First-principles data

Zn3STe2 [P3m1] | r2SCAN | length of lattice vector a 4.163 Å | cell parameter along the c axis 10.18 Å | crystal density 5.254 g/cm³ | nearest-neighbor distance averaged over all atoms 2.487 Å | mean separation ⟨d⟩ between zinc and its 4 closest neighbors 2.552 Å
Ge2SiC [P3m1], (11-20) surface plane, 5.4 Å film | PET-OMAD-S (machine-learned potential) | specific surface energy 0.94 J/m^2
GaAlN2 [Pmn21], (100) surface, 9.5 Å film | HSE06@PBE | E_vac − E_VBM 6.77 eV
half-Heusler MnNiSb | PBE | net magnetic moment μ 1.33 μB/atom; vs measured: saturation moment per atom 1.28 μB (C1b)
BiSbSeTe2, neutral missing Sb atom (next to 1 Se and 5 Te) in a sheet, 20-atom cell | PBE | E_vac − EF 5.23 eV
Ti2SiGe [Pmmm], substitutional In on the Ge site, 1 in 8 | LDA | N(E) within ~0.4 eV of EF 0.640 states/eV per atom
MnP-type nickel monosilicide, (110) surface plane, 7.0 Å film | r2SCAN+rVV10 | specific surface energy 2.36 J/m^2
AlIn2PAs2 [Cm], neutral P antisite on the As site (next to 2 Al and 2 In), 36-atom cell | PBE | average outward movement of the atoms coordinating the defect site -0.066 Å | largest displacement of a host atom 0.074 Å
MoNi6Si6 [P6/mmm], (10-11) surface plane, 7.4 Å film | PBE | specific surface energy 1.71 J/m^2
Ga2SeS, neutral S antisite on the Se site in a sheet, 32-atom cell | HSE06 | E_vac − E_VBM 6.55 eV
ZnMgSSe [P3m1], (11-20) surface plane, 6.0 Å film | LDA | electron affinity (EA) 3.70 eV
Ga2NAs [R3m] | r2SCAN (remark: doubtful: it includes the strain energy of another functional's geometry) | E_f -0.16 eV/atom
Sn4CuAg11 [Fmm2], substitutional Ga on the Sn site (site 1 of 2), 1 in 8 | r2SCAN | N(E) within ~0.4 eV of EF 0.266 states/eV per atom
C54 titanium disilicide | PBE | E_f -0.56 eV/atom; vs measured: formation enthalpy -42.9 kcal/mol (orthorhombic)
TiPbCa2O6 [I4/m] | PBEsol | E_f -2.44 eV/atom
Ga6As5Bi [Cm], substitutional Si on the Ga site (site 2 of 6), 1 in 18 | PET-OMAD-S+D3(BJ) (machine-learned potential) | ΔE_sub 0.72 eV
Sn3Si [P1] | LDA (remark: doubtful: it includes the strain energy of another functional's geometry) | mixing energy relative to Si and Sn in the R-3 structure 73.96 meV/atom
Ti2CN [R-3m], neutral N vacancy, 28-atom cell | LDA | N(E) within ~0.4 eV of EF 0.302 states/eV per atom
Cd4ZnS3Se2 [Imm2], (100) surface, 8.2 Å film | HSE06+D3(BJ) | E_vac − E_VBM 6.53 eV
SiGe3 [P3m1] | LDA | calculated E_gap (HOMO-LUMO) 0.051 eV
ZrHf3N4 [I4/mmm] | r2SCAN | N(E) within ~0.4 eV of EF 0.298 states/eV per atom
FeW2B2 [Immm] | WC | calculated bandgap 0.00 eV
CoFeB [Fmmm], (110) surface plane, 7.1 Å film | PBEsol | specific surface energy 3.01 J/m^2
Lu4S5O [C2], (100) surface, 9.8 Å film | PET-MAD-S 1.6 (machine-learned potential) | specific surface energy 0.74 J/m^2